First-principles data

Q: What does HISS give for a substitutional W impurity at the Al site in wurtzite AlN (P6₃mc) (net spin moment: 0 μB for charge +3, 1 μB for charge +2)?
A: The ΔQ in the one-dimensional configuration coordinate diagram (+3/+2) is 1.50 amu^½ Å and the largest shift in atomic position between the relaxed +3 and +2 charge states is 0.09 Å.

Q: What does HISS give for a substitutional Mn impurity at the Y site in cubic O₃Y₂ (Y site with O coordination number 6 and average bond distance 2.28 Å, supercell moment 3 μB for charge +1, 4 μB for charge 0)?
A: The ΔQ in the one-dimensional configuration coordinate diagram (+1/0) is 3.07 amu^½ Å and the largest shift in atomic position between the relaxed +1 and 0 charge states is 0.41 Å.

Task: estimate the HSE06 result for a missing Si atom close to the Si₃N₄/Si(111) heterointerface (1.7 Å into Si from interface 1, 4-fold Si-coordinated site) (remark: one site in one model; one charge is only metastable; the defect moves or rebonds away from this site; this method missed its lab check; includes rebonding).
Answer: ΔQ = (Σ m_i ΔR_i²)^½ between charge states +2 and 0 5.2 amu^½ Å

Q: What does DD-r²SCAN give for a pair made of a substitutional Lu impurity at the Hf site and a substitutional F impurity at the O site in monoclinic HfO₂ (P2₁/c) (O site with Hf coordination number 3 and average bond distance 2.08 Å, supercell moment 0 μB for charge 0, 1 μB for charge -1) (remark: depends on the cell's size)?
A: The ΔQ in the one-dimensional configuration coordinate diagram (0/-1) is 2.49 amu^½ Å and the largest shift in atomic position between the relaxed 0 and -1 charge states is 0.20 Å.